Calculated properties

A Mn dopant on a Zn site in wurtzite ZnO (P6$_3$mc, No. 186) (charge-neutral, N↑ − N↓ = 5) was studied in PBEsol, where its Mn-O bond length (4 nearest O atoms) equals 2.01 Å and its longitudinal force constant Φ$_L$(Mn–O) for the 4 O atoms nearest to Mn equals 5.9 eV/Å².
Within HSE06, a Mn dopant on a Ga site in monoclinic Ga$_2$O$_3$ (octahedral Ga site, charge state +1, 3 unpaired electrons) is found to have a Mn-O bond length (3 nearest O atoms) of 1.88 Å, a longitudinal force constant Φ$_L$(Mn–O) for the 3 O atoms nearest to Mn of 7.4 eV/Å², a 4th shortest Mn–O interatomic distance of 1.93 Å, a k$_{stretch}$(Mn–O) for the 4th nearest O of 5.6 eV/Å², a d(Mn–O) for the 5th–6th nearest O atoms of 1.97 Å and a radial spring constant between manganese and the 5th to 6th closest oxygen atoms of 3.5 eV/Å².